First-principles data

amorphous In-Ga-Zn-O (In:Ga:Zn = 1:4:1), O atom (bonded to 1 In, 2 Ga and 1 Zn; 3.45 Å from the defect) at interstitial H (charge +1; as a hydroxyl; nearest metals Ga at 2.4 Å, In at 2.7 Å, Ga at 3.0 Å, Zn at 3.1 Å and Ga at 3.4 Å) by DFT-r2SCAN (remark: such values missed their lab check; a learned potential made the glass; the sign means little, as η is near 1) -> ¹⁷O QCC (C_Q) 2.04 MHz, quadrupolar asymmetry 0.96
amorphous In-Zn mixed oxide with a molar In-to-Zn ratio of 1:1, Zn atom (bonded to 3 O; 3.58 Å from the defect) at an O vacancy holding one H (charge +1; as H on metal; the missing O was bonded to 1 In and 2 Zn; nearest metals Zn at 1.8 Å, In at 2.1 Å, Zn at 2.4 Å, Zn at 3.4 Å and Zn at 3.5 Å) by LAK on r2SCAN geometries (remark: such values missed their lab check; a learned potential made the glass; the structure isn't a minimum in HSE06) -> C_Q(⁶⁷Zn) 51.5 MHz
interstitial H in amorphous In-Sn-Zn oxide (In:Sn:Zn = 4:1:1) by HISS (remark: a learned potential made the glass; not checked against measurements; in r2SCAN it would probably ionise first at some sites; a larger cell would probably lower r2SCAN's barrier at some sites) -> site-to-site standard deviation of the lowest H hopping barrier, metal-to-metal hops, q = -1 0.34 eV
a-In-Ga-Zn-O (In:Ga:Zn = 3:2:1) containing an O_i defect, at a site where it rests at charge 0 as a peroxide ion, with O bonded to Ga at 1.89 Å, Ga at 2.06 Å, and O bonded to Ga at 2.08 Å, In at 2.15 Å, In at 2.34 Å by DFT-r2SCAN (remark: a learned potential made the glass; not checked against measurements, and a related check on crystals missed; one site in one model) -> (0/−2) level relative to the valence band maximum 0.68 eV
regular In-O bond near the interface of Al2O3 on In-terminated InP(001), 0.5 Å into the amorphous Al2O3 from interface 1, the upper cation-terminated (001) face of InP against Al2O3, total charge 0, reaction: In-O + H2 → In-H + H-O by r2SCAN+rVV10 (remark: one path at one site in one model; the bonds that change differ from those named; may include a change elsewhere in the stack; not checked against measurements) -> energy of the initial state with respect to the neutral site plus free H2 0.46 eV, transition-state energy relative to the isolated neutral site and gas-phase H2 0.74 eV
TaC (Fm-3m, cubic), freestanding (110) thin film (t = 0.47 nm), thickness of 3 atomic planes by PBEsol on rescaled r2SCAN geometries (remark: this method missed its lab check on elements' work functions) -> work function 4.32 eV
SiC (P63mc, hexagonal), Sc_Si at a 90° Si-core Shockley partial on the (0001) basal plane, 4H polytype, Burgers vector 1/3⟨1-100⟩, line along ⟨11-20⟩, glide plane (0001), core structure: glide set, with the double-period reconstruction, one defect per 12.3 Å of line by dielectric-dependent r2SCAN hybrid on r2SCAN geometries (remark: the same calculation in r2SCAN missed its lab check in Si) -> defect–dislocation interaction energy at defect charge q = -1, with attraction counted as positive 1.53 eV
Si3H8* → SiH3SiH2* + SiH3* on the (111) face of NiSi, Ni/Si-terminated, with 2.6 PF3 nm⁻² preadsorbed, in-plane cell area 1.16 nm² by RPBE//rev-vdW-DF2 (remark: an adsorbed state may be short-lived; the layer rearranges into a higher form than its reference, and a lower one may exist; a lower path, on which other bonds change too, may exist; the reactant is unbound in this method, so this means little) -> reaction barrier measured from the adsorbed reactant 1.60 eV
otherwise unpassivated InAs(110) surface, reaction Al(CH3)2* → AlCH3* + CH3* (decomposition of an adsorbed fragment; the group's CH3 moves to a surface In atom that is bonded to its site, and its Al atom bonds to a surface As atom that is two bonds from its site) at two bonded surface atoms (In-CH3 and As-Al(CH3)2), A = 1.57 nm² per surface cell by ωB97M-V//r2SCAN+rVV10 (remark: not checked against measurements; the surface rearranged as it relaxed) -> ΔrE 0.67 eV, best-site reaction energy to the product, among the sites sampled 0.31 eV
amorphous In-Ga mixed oxide with a molar In-to-Ga ratio of 1:2, Ga atom (neighbours O at 1.86, 1.91, 2.10 and 2.22 Å; H at 1.55 Å; nearest metal Ga at 2.90 Å; 1.55 Å from the defect) at an O vacancy holding two H (charge +2; as one H on metal and a hydroxyl; the missing O was bonded to 2 In and 1 Ga; nearest metals Ga at 1.9 Å, In at 2.7 Å, Ga at 3.0 Å, Ga at 3.2 Å and In at 3.4 Å) by HSE06 on r2SCAN geometries (remark: such values missed their lab check; a learned potential made the glass) -> ⁷¹Ga C_Q -38.4 MHz, quadrupolar asymmetry 0.55
cristobalite-like GeSe2 (I-42d, tetragonal), point defect Ag_Ge by r2SCAN+rVV10 (remark: this charge state isn't settled) -> shortest Ag–Se separation, defect charge -3 2.61 Å, Ag off-site displacement, q = -3 0.03 Å
amorphous In-Zn mixed oxide with a molar In-to-Zn ratio of 5:1, O atom (neighbours Zn at 2.00 Å (which has 5 O), In at 2.09 Å (6 O), In at 2.12 Å (6 O); 2.66 Å from the defect) at an O vacancy (charge +2; the missing O was bonded to 4 In; nearest metals In at 2.0 Å, In at 2.5 Å, In at 2.9 Å, In at 3.0 Å and Zn at 3.2 Å) by HSE06 ΔSCF on r2SCAN geometries (remark: not checked against measurements; a learned potential made the glass; includes a lasting rearrangement of the glass; without the cell's charged background, about 0.2 eV higher per unit of positive charge) -> O 1s BE shift vs. mean O BE of the defect-free film -0.79 eV
InGaZnO4 (P2/m, monoclinic), nearest-neighbor Li_Zn–F_i pair, ordered cation arrangement, net magnetization 4 μB (q = +2), 3 μB (q = +1) by HISS (remark: the same atoms are lower as another defect; from an extrapolated curve; such barriers missed their lab check, and real ones can be far lower) -> electron capture barrier Eb (classical, CCD, initial charge state q = +2) 0.74 eV, Marcus-theory energy barrier to electron capture, initial charge +2 0.78 eV, Marcus activation energy for hole capture by the defect in charge state +1 0.14 eV
m-HfO2, nearest-neighbor In_Hf–Zr_Hf pair, charge +1, spin 1, about C1 symmetry, nucleus: Hf with 7 O at 2.07 to 2.19 Å, 3.71 Å from the atom with the most spin by r2SCAN on HSE06 geometries (remark: the isotropic part lacks core polarization) -> isotropic hyperfine coupling constant of ¹⁷⁷Hf -10.8 MHz, ¹⁷⁷Hf dipolar HFC A_dip (A∥ = A_iso + 2A_dip) 0.35 MHz
dissociation step Al(L)Cl* → Al(L)* + Cl* (L = N,N'-dimethylacetamidinate) on the Al/Ru-terminated RuAl(110) slab, Me-amd: N,N'-dimethylacetamidinate by rev-vdW-DF2 (remark: this method missed its lab check) -> reaction barrier measured from the adsorbed reactant 0.16 eV
4-layer stack of WSi2N4 in AbBcBbA BcCaCcB CaAbAaC BcCaCcB stacking, stacking sequence read from the bottom up, capital letters denote anions by DFT (LDA) (remark: not checked against measurements) -> valence-band maximum (VBM) vs. vacuum above the slab -5.192 eV, conduction band edge Ec relative to the vacuum level on the upper side -3.418 eV
6-layer WS2 polytype stacked AbA CaC BcB CaC AbA BcB (anion sites in capitals, lettered from the bottom), stacking sequence read from the bottom up, capital letters denote anions by optB86b-vdW (remark: not checked against measurements) -> valence-band maximum (VBM) vs. vacuum above the slab -5.413 eV, conduction band edge Ec relative to the vacuum level on the upper side -4.346 eV
near-interface Si dangling bond backed by three Si, HfSiO4 on Si(001), 0.6 Å into the Si from interface 1, the upper (001) face of Si against HfSiO4, total charge 0, reaction: Si-H + HF → Si-F + H2 by RPBE (remark: one path at one site in one model; not checked against measurements) -> forward activation energy 1.11 eV, backward barrier 1.39 eV, reaction energy -0.28 eV
Ti (P63/mmc, hexagonal), point defect He_i, a further low-energy defect structure, 4 Ti adjacent to the He atom, which lies 1.65 Å from the closest ideal Ti site by DFT-r2SCAN -> He Bader charge -0.24 e, volume of the He atom's Bader basin 4.6 Å^3
a bilayer of α-In2Se3-type Al2Te3 (fourfold side up) on α-In2Se3-type Al2Te3 (fourfold side down) sliding from AbBcA BcAaB to AbBcA CaBbC stacking, sites lettered from the bottom, anions in capitals by optB86b-vdW (remark: not checked against measurements) -> lattice parameter fixed to that of the isolated monolayer 4.090 Å
body-centered cubic Nb, v_Nb-mediated Au_Nb diffusion, path: the lowest for long-range travel by DFT-PBEsol (remark: an unconfirmed saddle; this method missed its lab check) -> lowest eigenvalue of the saddle-point elastic dipole tensor relative to the orientation-averaged ground state (positive for lattice expansion) -3.3 eV, second-largest eigenvalue of the migration dipole tensor P_sad − ⟨Pgs⟩, ground state averaged over its orientations, positive sign for dilation 3.0 eV, ΔP_max, largest principal elastic dipole of the transition state after subtracting the orientation-averaged ground-state dipole (positive for dilatation of the crystal) 3.0 eV
F2 adsorbed on bare GaN(10-10), coverage 1.01 per nm², reacted: split into 2 × F (on Ga), 1 F-F bond opened by rev-vdW-DF2//r2SCAN+rVV10 (remark: not checked against measurements) -> adsorption energy with surface reaction, referenced to the gas-phase molecule (exothermic negative) -5.17 eV
amorphous In-Ga-Zn-O (In:Ga:Zn = 2:3:1), Ga atom (bonded to 4 O at 1.84 to 1.88 Å), pristine, quenched model 4 by DFT-r2SCAN (remark: such values missed their lab check; a learned potential made the glass) -> ⁷¹Ga C_Q 11.3 MHz, quadrupolar asymmetry 0.11
SiO2 layer on the (110) surface of silicon, O atom (bonded to 1 Si at 1.60 Å and 1 Sb at 1.94 Å with an angle of 149°; bonded to the added Sb; 1.9 Å into the amorphous SiO2 from the interface) at a Si dangling bond (backed by two O and one Si) with Sb in place of the Si (charge 0; 1.7 Å into the amorphous SiO2 from the interface) in a stack by PBEsol ΔSCF on HSE06 geometries (remark: atoms' shifts narrowly missed their lab check; one small model of the interface) -> O 1s core-level shift with respect to the mean binding energy in the interior of a-SiO2 without the defect -1.62 eV, initial-state (IS) core-level shift ΔEIS of O 1s, with the mean binding energy inside the defect-free amorphous SiO2 taken as zero -0.45 eV, final-state term in ΔEB(O 1s), taking the interior mean of the defect-free amorphous SiO2 as zero -1.17 eV
C on the Si sublattice at the Σ5 (210)[001] symmetric tilt GB of NiSi2 with the fluorite structure, solute coverage of one atom per 1.30 nm² by RPBE (remark: not checked against measurements; the solute relaxes over 1 Å off that site) -> segregation energy from its most stable form, off the lattice sites beside an empty Si site, in bulk NiSi2 (negative if bound) (most stable site) -2.03 eV
perovskite CaTiO3 with 4 Ca replaced by Bi and 4 Ti by Sc in a supercell of 8 formula units, single SQS, unstressed, space group Cc (No. 9), a ≤ b ≤ c (pseudocubic), single-domain, T = 0 K, strain held fixed by DFT-PBEsol (remark: the same calculation in r2SCAN+rVV10 missed its lab check; the perovskite cell's tilts and polarity may come from its cation order; the cell is polar, so this may be a frozen ferroelectric's response; r2SCAN+rVV10 overestimates undoped CaTiO3's permittivity) -> static relative permittivity εr (lowest principal value) 36.8, intermediate principal component of the diagonalized static dielectric tensor 45.3, largest principal static dielectric constant 51.1
polar orthorhombic (Pca21) Hf0.5Zr0.5O2 with Zn on 3.12% of the cation sites and compensating vacancies on 1.56% of the O sites, (111) film at 0% biaxial strain, one quasi-random Zr16Hf15ZnO63 cell, uniform polarization reversal with the polar and spacer layers swapping roles by DFT-r2SCAN (remark: not checked against measurements) -> polarization reversal barrier 53.5 meV per formula unit, total energy change on polarization reversal with the dopant configuration frozen 17.1 meV per formula unit, Ps along c (ΔP/2) 48.0 μC/cm2
Zr substituting for Al at the Σ5 (210)[001] symmetric tilt grain boundary in CsCl-type NiAl, 0 K tensile test normal to the GB at fixed cross section, one Zr solute per 0.37 nm² of GB, bicrystal model with 88 sites, 5.7 Å smallest width and 14 Å GB spacing, elongation relative to the clean bicrystal, tension positive by DFT-r2SCAN -> normal stress at 0% strain -2.0 GPa, normal stress at 3% strain 5.3 GPa, normal stress at 6% strain 10.5 GPa, normal stress at 9% strain 14.7 GPa, normal stress at 12% strain 18.0 GPa, normal stress at 13.5% strain 18.7 GPa
decomposition of HCOOH* to HCOO* + H* over Ru(0001) in the presence of coadsorbed cyclopentadienyl (Cp) at 1.9 nm⁻², in-plane cell area 1.59 nm² by rev-vdW-DF2 (remark: this method missed its lab check on clean surfaces' barriers; any barrier to entering the layer is left out) -> transition-state energy referenced to the vapor-phase reactant -0.62 eV
(Sc, Sb) co-doped rutile TiO2 with 1 Sc and 1 Sb on Ti sites in 16 formula units, lowest-total-energy arrangement found, relaxed lattice and positions, Fmm2, b ≥ a in ideal rutile axes, uniform single domain at 0 K, cell held fixed by r2SCAN+rVV10 with PBEsol's Born charges and ε∞ (remark: this method missed its lab check; functionals disagree on whether it's polar; the cell is polar, so this may be a frozen ferroelectric's response; its symmetry isn't settled; undoped rutile TiO2 comes out much too soft) -> effective k value along b over ±1 MV/cm 214, field-induced polarization along b at 1 MV/cm 18.84 μC/cm2, stored energy density ∫E dP from 0 to 1 MV/cm along b 5.30 J/cm³
conversion of aqueous [Hg(H2O)6]²⁺ to [Hg(C5H7O2)(H2O)3]⁺ with uptake of one C5H7O2⁻ and loss of 3 H2O, ligand, in any protonation state: acetylacetonate by ωB97M-V/C-PCM//B3LYP-D4 with no outer waters (remark: the same calculation in ωB97M-V/SMD missed its lab check) -> log10 of the complex formation constant at 25 °C 21.9
zinc-blende GaAs, point defect N_i, charge +1, Cs symmetry, local vibrational mode: the highest of 3, mainly a stretch of Ga-N by DFT-r2SCAN (remark: the structure may be metastable in r2SCAN) -> KE(defect N)/KE(mode) 0.89, kinetic energy fraction of the mode localized on a Ga neighbor at 1.86 Å from the defect N 0.10, angular deviation from ⟨100⟩ of the motion of the nitrogen atom in the defect 1 °